Calculated properties

* hydroxylated monoclinic HfO2(001), with 7.6 bridging OH per nm², surface Hf atom (bonded to 6 O, and to Cl of the adsorbate; 1.1 Å below the adsorbate-free surface's top heavy atom) beside intact adsorbed BCl3, coverage 0.95 per nm²: r2SCAN+rVV10 smallest bond length d(Hf–O) 2.06 Å, d_max(Hf–O) 2.20 Å, Hf(surface)-Cl(adsorbate) bond distance 2.73 Å